1. aqueous [Ba(C₆H₅O₂)(H₂O)₈]⁺ ion, capped square antiprismatic, singlet, ligand bound by 1 phenolic O, protonated at phenolic O; ligand, in any protonation state: catecholate: B3LYP-D4/C-PCM with 12 explicit outer waters mean bond length from Ba to the ligand's phenolic O 2.790 Å, mean bond length from Ba to water 2.905 Å, number of hydrogen bonds donated to the outer waters 13, number of hydrogen bonds accepted from the outer waters 7